Calculated properties

| formula | space group | case | functional | remark | net moment [μB/atom] | experimental value |
|---|---|---|---|---|---|---|
| MnNiP | P-62m, #189 | biaxially strained by -3.6% in the (0001) plane | revTPSS | - | 0.72 | - |
| Fe3Rh | Fm-3m, #225 | - | PBE | - | 2.30 | Fe0.75Rh0.25 (alloy): saturation moment per atom = 2.39 μB (0 K) |
| Co3ZnF8 | P2/m | -1.5% uniaxial strain along [010] | PBE | - | 0.75 | - |
| V2HfMoSe8 | Cmmm, #65 | - | PBE | - | 0.25 | - |
| Ru5Co | P-6m2, #187 | - | optB88-vdW | - | 0.19 | - |
| GdRuGa3 | Pm-3m, #221 | - | PBE+U | - | 0.47 | - |
| Fe2Co3Ni3 | P-4m2 | - | PBEsol | - | 1.51 | - |
| WMo2ReS8 | P3m1, #156 | biaxially strained by +3.6% in the (0001) plane | PBE+D3(BJ) | - | 0.04 | - |
| RuSbBr6 | P-31m, #162 | at the lattice parameters of RuIrBr6 | r2SCAN+rVV10 | - | 0.10 | - |
| Fe3AlO6 | R3, #146 | -1.6% [0001] uniaxial strain | PBE | - | 0.50 | - |
| V2TaNbO8 | C2/m, #12 | - | optB88-vdW | - | 0.32 | - |
| Mn3Ni2VO8 | C2/m, #12 | - | PBE+U | - | 0.00 | - |
| MnNiSe2 | R3m, #160 | at the lattice parameters of MnNiTe2 | LDA | - | 0.78 | - |
| Eu2Os3Tl10 | P4/mbm, #127 | - | PBE+U | - | 0.93 | - |
| Cr2OSCl2 | Pmm2, #25 | - | HSEsol | - | 1.00 | - |
| Cu4GeSiO8 | I-4, #82 | - | PBEsol | - | 0.21 | - |
| B20 MnSi | - | - | r2SCAN | - | 0.98 | saturation moment per atom = 0.2 μB (below Curie temperature) |
| LaFeO3 | R-3c, #167 | R3c starting geometry | PBEsol | - | 0.61 | LaFeO3 (orthorhombic perovskite, Pnma): saturation moment per atom = 0.0088 μB (single crystal, in a saturating field, weak ferromagnetic moment of canted antiferromagnet) |
| IrCo2NiAl4 | P4/mmm, #123 | - | LDA | - | 0.03 | - |
| NiHfO3 | R3c | - | PBE | - | 0.00 | - |
| VSe2 | P-3m1, #164 | - | LDA | doubtful | 0.00 | - |
| CoAg | R-3m, #166 | at 3 GPa | PBEsol | - | 0.87 | - |
| MnFePtCo5 | Pmmm | - | PBEsol | doubtful | 1.54 | - |
| Rb4FeSbCl12 | P4/mmm, #123 | biaxially strained by -1% in the (001) plane | LDA | - | 0.27 | - |
| PdFe3 | C2/m, #12 | at the lattice parameters of MnFe3 | PBE | - | 0.00 | - |
| TiNbO4 | P-4m2, #115 | at 6 GPa | PBEsol | - | 0.15 | - |
| Ba2La2V4O11 | Cmmm, #65 | - | r2SCAN | - | 0.00 | - |
| VN | Fm-3m, #225 | at the lattice parameters of NbN | PBEsol | - | 0.39 | - |
| La3V5SnO14 | C2, #5 | - | r2SCAN | - | 0.09 | - |
| GeReS2Se2 | P3m1, #156 | - | rev-vdW-DF2 | - | 0.12 | - |
| Mo2Co | Fm-3m, #225 | - | LDA | not the ground state; doubtful | 0.09 | - |
| half-Heusler ErNiSb | F-43m | -0.75% biaxial strain in the (001) plane | LDA | - | 0.92 | - |